* trigonal Pt2PdMn3 (P3m1): SevenNet-l3i5 (machine-learned potential) (remark: not the ground state; without LO-TO splitting) highest Γ-point phonon frequency 429 cm^-1
* Cd3Zn2STe4 (R3m): PET-OMAD-S (machine-learned potential) (remark: without LO-TO splitting) highest Γ-point phonon frequency 276 cm^-1
* beta′-AgCd, ε_biax = +1.5% in the (001) plane: r2SCAN (remark: without LO-TO splitting) highest Γ-point phonon frequency 132 cm^-1
* rhombohedral CdMgSeTe (R3m): SG4 (remark: without LO-TO splitting) highest Γ-point phonon frequency 247 cm^-1